rev-vdW-DF2 predicts that a sheet of BiSbSe3 in R3m (1 layer) has an enthalpy of formation of -0.24 eV per atom. PBE gives fcc nickel(111) (4.1-Å-thick slab) an electronic density of states near the Fermi level (within about 0.2 eV) of 1.931 states/eV per atom, a spin polarization around the Fermi energy of -81.24 % and a largest atomic spin magnetic moment of 0.716 μ_B. PBE predicts that orthorhombic InGa₂P₂As(100) in Imm2 (6.1-Å-thick slab) has a mean distance to the closest neighbouring atom of 2.420 angstrom, a film thickness (nucleus to nucleus) of 4.761 angstrom and a minimum interatomic distance of 2.350 angstrom. PBE+D3(BJ) gives the (010) surface of orthorhombic MgSiN2 in Pna21 (16.2 Å film) (remark: doubtful: it includes the strain energy of another functional's geometry) a surface energy of 2.43 J/m^2. LAK gives an indium substitutional on magnesium in rhombohedral MgB₂TiO₆ in R3̄ (1 out of 4) a calculated widest DOS gap near the Fermi level E_F of 3.063 eV and a calculated energy gap between occupied and unoccupied states of 0.000 eV. PBE gives a tantalum substitutional on zirconium (site 3 of 3) in trigonal hafnium zirconium niobium nitride (Hf₂Zr₃NbN₆) in P3m1 (dopant: Ta, 11.1%) an electronic density of states near the Fermi level (within about 0.4 eV) of 0.280 states/eV per atom. MACE-MPA-0 (machine-learned potential) predicts that neutral lithium on the copper site in orthorhombic lithium copper oxide (LiCuO) in Cmme (24-atom simulation cell, with respect to the elemental phases) has an energy of formation of -1.51 eV. r2SCAN predicts that the neutral nitrogen self-interstitial in tetragonal SiGe₂N₄ in I4̄2d (supercell size: 28 atoms) has a total spin moment per cell of 1 μ_B and a largest atomic spin magnetic moment of 0.354 μ_B. PBE predicts that an oxygen substitutional on nitrogen (site 1 of 2) in γ-Nb₄N₃ (1 out of 15) has an electronic density of states near the Fermi level (within about 0.4 eV) of 0.401 states/eV per atom. PBE predicts that tetragonal AgAu intermetallic in P4/mmm has an atomic volume of 18.0 Å^3/atom. MACE-MPA-0 (machine-learned potential) gives the (100) surface of monoclinic Rh₃Ni₂ intermetallic in C2/m (11.3-Å-thick slab) a surface energy of 2.13 J/m^2. PBEsol gives trigonal ordered In₀.₅Ga₀.₅Sb(112̄0) in P3m1 (4.5-Å-thick slab) an IP of 5.07 eV.